α-cristobalite SiO2(101) slab with single (Q3) silanols at a coverage of 4.9 nm⁻², surface O atom (bonded to Si, and to Hf of the adsorbate; 0.3 Å below the adsorbate-free surface's top heavy atom) beside the adsorbed product of the step O-Hf(C5H5)(NMe2)2* + HCOOH → O-Hf(C5H5)(NMe2)(O2CH)* + HNMe2 (earlier: HfCp(NMe2)3 binds at O-H and loses NMe2 as HNMe2), coverage 0.61 per nm² / PBEsol ΔSCF on r²SCAN+rVV10 geometries (remark: its lab check passed, but had no case like this; the product may have lower forms) / BE(O 1s) relative to E_vac of the surface prior to adsorption (single-line experimental calibration) 536.44 eV / EB(O 1s) − EB(substrate O 1s) -1.50 eV